First-principles data

formula	symmetry	theory	result
La₇Pt₈Bi₃	#191	GGA-PBE	formation energy per atom -1.1 eV atom⁻¹
LiYZrO4	Pbcm	HSE	calculated band-gap energy 5.1 eV
Na₃Os₂O₇	#139	r²SCAN	modulus of rigidity (G) 61 GPa; E 159 GPa
VCoP₂	#164	r²SCAN	mass density 5.50 g/cc; formation energy with respect to competing phases 58 meV/atom; energy of cohesion 4.73 eV atom⁻¹; DOS at the Fermi level 0.52 per eV per atom